Sc3ZrN3 [I-43m], interstitial O by r2SCAN meta-GGA (remark: with one N atom pushed out of its site) -> volume that one added O atom takes up -2.4 Å³
Fe<sub>5</sub>Co [Cmmm], O interstitial (O<sub>i</sub>) by r2SCAN meta-GGA -> volume that one added O atom takes up 11.4 Å³, change of the cell's net moment with one O atom added 1.65 μB
MnFe<sub>2</sub>Sn<sub>3</sub> [Cmmm], O interstitial (O<sub>i</sub>) by r2SCAN meta-GGA -> volume that one added O atom takes up 10.4 Å³, change of the cell's net moment with one O atom added 1.26 μB